Computed values

crystal & symmetry & case & theory & result \\
\hline
CsAu$_2$F$_7$(001) & #15 & 6.3 Å slab & HSE06 & calculated smallest direct gap 4.332 eV \\
Ru$_2$Ni$_3$Cu$_2$ & #160 & - & PBEsol & lowest optical phonon at the zone centre (negative if imaginary) 59.45 cm⁻¹ \\
ZrTaMo$_2$S$_8$ & #25 & Bi dopant on a Mo site (site 1 of 2), substitution level 1/4 & r²SCAN+D3(BJ) & density of states within about 0.4 eV of the Fermi level 0.422 states/eV per atom \\
ZrSeTe & #12 & - & r²SCAN+D3(BJ) & lattice constant a 14.48 Å; lattice constant b 3.891 Å; lattice constant c 6.729 Å; density 5.791 g/cm³; mean distance to the nearest neighbour 2.754 Å; β of the conventional cell 115.7 ° \\